Calculated properties

Iron in an interstitial position in C (Fd-3m, #227) (charge +1, 1 unpaired electron) was studied in DFT (r2SCAN), where its on-site force constant of Fe (softest direction) equals 43.5 eV/Å², its on-site force constant of Fe (intermediate direction) equals 49.2 eV/Å² and its on-site force constant of Fe (stiffest direction) equals 71.2 eV/Å². Within hybrid DFT (HSE06), iron on the germanium site in zinc-blende Ge0.5Si0.5 (ordered model, charge -1, 1 unpaired electron) (remark: rough, as its electronic state depends on the k-points) is found to have an on-site force constant of Fe (softest direction) of 10.4 eV/Å², an on-site force constant of Fe (intermediate direction) of 10.4 eV/Å² and an on-site force constant of Fe (stiffest direction) of 12.3 eV/Å². Iron on the boron site in cubic BN (neutral, 5 unpaired electrons) was studied in DFT (r2SCAN), where its on-site force constant of Fe (in any direction) equals 34.9 eV/Å². Iron on the carbon site in beta-SiC (charge +1, 1 unpaired electron, Fe relaxed off the site, like an interstitial beside a vacancy) was studied in hybrid DFT (HSE06) (remark: from a small supercell, whose images affect the defect strongly), where its on-site force constant of Fe (softest direction) equals 9.4 eV/Å², its on-site force constant of Fe (intermediate direction) equals 20.6 eV/Å² and its on-site force constant of Fe (stiffest direction) equals 28.4 eV/Å². Within hybrid DFT (HSE06), interstitial Fe in wurtzite AlN (P63mc) (neutral, 2 unpaired electrons) is found to have an on-site force constant of Fe (softest direction) of 10.5 eV/Å², an on-site force constant of Fe (intermediate direction) of 22.5 eV/Å² and an on-site force constant of Fe (stiffest direction) of 22.5 eV/Å². Iron on the gallium site in beta-Ga2O3 (octahedral Ga site, charge +2, 3 unpaired electrons) was studied in hybrid DFT (HSE06), where its on-site force constant of Fe (softest direction) equals 24.6 eV/Å², its on-site force constant of Fe (intermediate direction) equals 28.7 eV/Å² and its on-site force constant of Fe (stiffest direction) equals 30.0 eV/Å². Iron in an interstitial position in beta-Si3N4 (P6_3/m, #176) (charge +1, 3 unpaired electrons) was studied in hybrid DFT (HSE06), where its on-site force constant of Fe (softest direction) equals 3.7 eV/Å², its on-site force constant of Fe (intermediate direction) equals 4.6 eV/Å² and its on-site force constant of Fe (stiffest direction) equals 4.6 eV/Å². Within hybrid DFT (HSE06), iron on the indium site in cubic In2O3 (S6-symmetric In site, neutral, 5 unpaired electrons) is found to have an on-site force constant of Fe (softest direction) of 8.6 eV/Å², an on-site force constant of Fe (intermediate direction) of 13.0 eV/Å² and an on-site force constant of Fe (stiffest direction) of 13.0 eV/Å².